{"compound": "SrRu2O6", "space_group": "P-31m, #162", "system": "+1.6% biaxial strain in (10-10), no Poisson relaxation", "method": "r2SCAN meta-GGA", "energy relative to the unstrained structure [meV atom⁻¹]": 4.522, "avg. in-plane stress (+ = tension) [GPa]": 3.264}
{"compound": "InGa2AlAs4", "space_group": "Pmm2", "system": "-1.6% biaxial strain in the (001) plane", "method": "r2SCAN meta-GGA", "energy relative to the unstrained structure [meV atom⁻¹]": 4.372, "avg. in-plane stress (+ = tension) [GPa]": -1.851}